Task: estimate the transition-state theory on optB88-vdW//r2SCAN+rVV10 result for CF3C2H4SH adsorbed on methylated amorphous SiO2 (a model of SiOCH), with 2.8 Si-CH3 and 1.4 OH per nm² (1.45 nm² cell) (remark: not checked against measurements; one patch of a glass that a learned potential made; the slab may have a lower form).
Answer: Arrhenius E_des for intact molecular desorption at 250 °C 0.79 eV, common logarithm of k_des in s⁻¹ for the molecularly adsorbed species leaving intact at 150 °C 7.9, common logarithm of k_des in s⁻¹ for the molecularly adsorbed species leaving intact at 250 °C 9.7, common logarithm of k_des in s⁻¹ for the molecularly adsorbed species leaving intact at 350 °C 10.9 and common logarithm of k_des in s⁻¹ for the molecularly adsorbed species leaving intact at 450 °C 11.8